DFT results

r²SCAN+rVV10 on r²SCAN geometries run on OH-covered a-HfO₂ (6.7 per nm²), recoil ejection of Hf(OH) from the surface, kick along the outward normal to the group Hf(OH) as a whole, which has 5 Hf-O bonds to the surface and whose Hf lies 3.64 Å below the highest atom, 1.19 nm² cell at 0 K (remark: not checked against measurements; a learned potential made the glass) finished: ΔE for removal of neutral Hf(OH) to infinity (all atoms frozen) = 20.29 eV